Computed values

Q: What does DD-PBE0 give for substitutional F at the O site in low-density amorphous InGaZnO4 (ρ = 5.24 g/cm³) (Fermi level at the conduction band minimum, against ½F2 and ½O2) (remark: a learned potential made the glass; not checked against measurements)?
A: The standard deviation over sites of the formation energy (charge +1) is 0.27 eV.